Calculations on a W atom (in C5O5W; bonded to 5 C, and to 2 Pd of the surface) of reacted W(CO)6 (split into C5O5W (on Pd) and CO (on Pd)) on adsorbate-free Pd(111) (areal coverage of 0.95 per square nanometer) with r²SCAN+rVV10 (remark: other products may be lower) yield a smallest bond length d(W–C) of 2.03 Å, a W-C bond length (max) of 2.11 Å, a shortest adsorbate–surface W–Pd distance of 2.58 Å, a maximum bond length r_max(W–Pd_surf) of 2.61 Å and a height h above the top non-H atom of the adsorbate-free slab of 2.1 Å.